Simulation summary

La3Ni4Si2 (space group C2/m)
functional: DFT-r2SCAN
G-modulus: 27.0 GPa
Young's modulus (Y): 72.9 GPa
Poisson's ratio: 0.35
density: 6.64 g/cc
hydrostatic bulk modulus: 81.0 GPa
Ranganathan–Ostoja-Starzewski anisotropy index: 1.5